DFT results

* Cl_i in amorphous InGaZnO₄ with a low mass density of 5.53 g/cm³, site mean: HSE06 (relaxed in HSE06) (remark: a learned potential made the glass; not checked against measurements; a lower hop is often missed; one hop doesn't show how mobile it is) minimum migration barrier for a single Cl hop in the -1 charge state 1.00 eV